RuSmC2 (space group Cmcm) | r2SCAN (remark: 4f moments left out; the magnetic order is undecided) | highest magnetic moment on any atom: 0.24 μB | magnetization: 0.00 T | magnitude of the spin polarization at the Fermi level: 0.00 % | energy by which FM order is favored over the best competing order: 0.0 meV per magnetic atom